Computed values

PET-OMat-S (machine-learned potential) predicts that MgNbRh2 [P4/mmm] has a C<sub>44</sub> of 71.56 GPa, a VRH Poisson's ratio of 0.319, a longitudinal acoustic velocity (polycrystalline average) of 4.888 km/s, a S-wave velocity of the polycrystalline material of 2.521 km/s and a Debye temperature from elastic constants of 334.4 K.